{"formula": "alpha-rhombohedral B", "case": "at 10 GPa", "xc": "GGA-PBEsol", "Hill-averaged shear modulus G_H [GPa]": 220.7, "Young's modulus E in the Hill approximation [GPa]": 514.1, "single-crystal elastic constant C11 [GPa]": 543.6, "single-crystal elastic constant C12 [GPa]": 137.0, "single-crystal elastic constant C13 [GPa]": 67.43, "expt.": "B (phase not stated) at ambient pressure: shear modulus = 165.3 GPa (fiber), Young's modulus = 440 GPa (298 K)"}
{"formula": "BaCuPdSi", "sg": "R3m", "xc": "HSE06", "mean density of states in a window of roughly ±0.2 eV centred on E_F [states/eV per atom]": 0.347, "Fermi-surface average of v_F [10⁵ m/s]": 7.183}
{"formula": "MgNb2Rh3", "sg": "P4/mmm", "xc": "PET-OMat-S (machine-learned potential)", "Hill-averaged shear modulus G_H [GPa]": 58.82, "Young's modulus E in the Hill approximation [GPa]": 157.0, "single-crystal elastic constant C11 [GPa]": 229.6, "single-crystal elastic constant C12 [GPa]": 113.9, "single-crystal elastic constant C13 [GPa]": 129.8, "single-crystal elastic constant C33 [GPa]": 217.2}
{"formula": "MoPAs", "sg": "Cmc21", "xc": "MACE-MPA-0 (machine-learned potential)", "softest optical mode frequency at q = 0 (negative if unstable) [cm^-1]": 124.1}
{"formula": "CoGe2Al6", "sg": "P-62m", "xc": "SCAN", "mean density of states in a window of roughly ±0.2 eV centred on E_F [states/eV per atom]": 0.226}
{"formula": "Mn3FeAl6", "sg": "Amm2", "xc": "r²SCAN", "remark": "doubtful: it relaxed to a cell whose proportions differ from the given one's by over 8%", "formation energy [eV atom⁻¹]": -0.21}
{"formula": "Al4GePt", "sg": "P4/mmm", "xc": "HSE06", "mean density of states in a window of roughly ±0.2 eV centred on E_F [states/eV per atom]": 0.163, "Hill-averaged shear modulus G_H [GPa]": 41.51, "Young's modulus E in the Hill approximation [GPa]": 110.1, "single-crystal elastic constant C11 [GPa]": 155.1, "single-crystal elastic constant C12 [GPa]": 91.70, "single-crystal elastic constant C13 [GPa]": 88.11}
{"formula": "ClCsI4K4", "sg": "Immm", "xc": "HSE06", "Γ-point frequency of the computational cell's topmost phonon branch [cm^-1]": 119.1, "mixing enthalpy with respect to Immm Cs5ClI4 and Immm K5ClI4 [meV/atom]": 9.436}
{"formula": "O6PbSrTe", "sg": "P312", "xc": "MACE-MPA-0+D3(BJ) (machine-learned potential)", "Hill-averaged shear modulus G_H [GPa]": 38.31, "Young's modulus E in the Hill approximation [GPa]": 99.24, "single-crystal elastic constant C11 [GPa]": 188.4, "single-crystal elastic constant C12 [GPa]": 103.2, "single-crystal elastic constant C13 [GPa]": 38.66, "single-crystal elastic constant C33 [GPa]": 83.64}
{"formula": "Mg3Sc4Ta", "sg": "P4/mmm", "xc": "r²SCAN+rVV10+SOC", "mean density of states in a window of roughly ±0.2 eV centred on E_F [states/eV per atom]": 0.958}
{"formula": "Nb2RuTi2", "sg": "R-3m", "xc": "GGA-PBEsol", "mean density of states in a window of roughly ±0.4 eV centred on E_F [states/eV per atom]": 1.093, "Hill-averaged shear modulus G_H [GPa]": 50.51, "Young's modulus E in the Hill approximation [GPa]": 138.4, "single-crystal elastic constant C11 [GPa]": 236.5, "single-crystal elastic constant C12 [GPa]": 131.7, "single-crystal elastic constant C13 [GPa]": 153.8}
{"formula": "K2NaBi", "sg": "P63/mmc", "case": "-3% biaxial strain in the (0001) plane, other dimensions held", "xc": "r²SCANh", "calculated E_gap [eV]": 0.75}